DFT results

Within r2SCAN+D3(BJ), C22H18N2O2S4 in #14 (at 2 GPa) is found to have a longest distance from C to its first shell of neighbours of 1.499 Å and a change in volume of -11.36 %.